Simulation summary

Crystal  System  Theory  Remark  Result
Co(EtCp) adsorbed on Co/Si-terminated CoSi2(110)  -  RPBE//rev-vdW-DF2  the same calculation in rev-vdW-DF2 missed its lab check  E$_{f}$ [reference phases: Co(s), CH$_{4}$(g), H$_{2}$(g)] 6.97 eV
O vacancy near the interface in HfO$_{2}$/SiO$_{2}$/Si(001)  1.8 Å into the amorphous HfO2 from interface 3, the second interface of SiO2 with HfO2, at a site bonded to 3 Hf, Fermi level at the VBM of Si, against O2 molecules  HSE06  one site in one model; a lower structure may be missing; not checked against measurements  defect formation energy E$_{f}$ for q = +2 4.52 eV
interstitial C near the interface of nitrided SiO2 on 4H-SiC(11-20)  0.9 Å into the amorphous SiO2 from interface 2, bonded to 1 N at charge +2, bonded to 1 H + 1 O + 2 Si at charge -2, Fermi level at the VBM of 4H-SiC, against graphite  HISS  one site in one model; includes a wider rearrangement of the stack; the defect moves or rebonds away from this site; not checked against measurements  defect formation energy E$_{f}$ for q = -2 11.97 eV
SiHCl2 adsorbed on Si-terminated C54-TiSi2(111) precovered with 3.9 (Cp) per nm²  1.82 nm² cell  optB88-vdW//rev-vdW-DF2  the same calculation in rev-vdW-DF2 missed its lab check on clean surfaces; the layer has a lower arrangement that the search missed  ΔE$_{f}$ (vs. HCl(g), SiH$_{4}$(g), H$_{2}$(g)) -1.54 eV